{"compound": "BeMnAlO4", "space_group": "P21, No. 4", "method": "r²SCAN+U", "bulk modulus [GPa]": 208}
{"compound": "Rb3AlO3", "space_group": "C2/m", "method": "r²SCAN+rVV10", "bulk modulus [GPa]": 45}
{"compound": "Ta2TcRu", "space_group": "Fm-3m, No. 225", "method": "r2SCAN", "bulk modulus [GPa]": 274}
{"compound": "Th4Pa3Rh3", "space_group": "P63mc, No. 186", "method": "r2SCAN", "bulk modulus [GPa]": 91}